Simulation summary

## t-HfO2:Nd (P42/nmc) with 6.25% Nd on the cation sublattice and 1.56% charge-compensating V_O on the O sublattice, fully relaxed, single Hf30Nd2O63 SQS
r2SCAN+rVV10 results
remark: the tetragonal cell is distorted, and is tetragonal only on average
mean Born effective charge on Nd atoms: 4.12 e
mean Born effective charge on Hf atoms: 5.23 e
mean Born effective charge on O atoms: -2.62 e